Calculated properties

When tetragonal CaScSbTe (P4/mmm) is calculated with r²SCAN+rVV10, the calculated band gap is 0.00 eV. We ran r²SCAN+rVV10 on orthorhombic K₂TlBi₂ (Pnma) and found that its energy of formation is -0.36 eV/atom. We ran anisotropic Eliashberg theory in PBEsol on Ti2Os (I4/mmm) and found that its superconducting temperature by anisotropic Eliashberg theory is 0.8 K. We ran r2SCAN on rhombohedral CsGeF₃ (R3m) and found that its volume is 21.3 Å³/atom.